Computed values

crystal & space group & system & method & total magnetic moment per atom [Bohr magnetons per atom] \\
\hline
La$_{2}$MnHfO$_{6}$ & P4/mmm & at 3 GPa & PBEsol & 0.26 \\